First-principles data

an O vacancy with added H near the interface of amorphous La2O3 on amorphous HfO2, 0.5 Å into the amorphous HfO2 from interface 1 | TASK (remark: one site in one model; shallow levels aren't counted; the passivant doesn't stay bonded at the defect; includes a wider rearrangement of the stack) | most stable defect charge state with the Fermi energy at the amorphous La2O3 valence-band edge 3 e | stable charge state with the Fermi level at the conduction band minimum of a-La2O3 -1 e